| crystal | method | remark | barrier to pass through the sheet from its deepest site [eV] |
|---|---|---|---|
| one Si atom on free-standing h-BN monolayer with a V2 divacancy | r2SCAN+rVV10 | r2SCAN+rVV10 missed the one such barrier measured; only between two bound sites, not for getting free; leaving the opening costs more | 0.74 |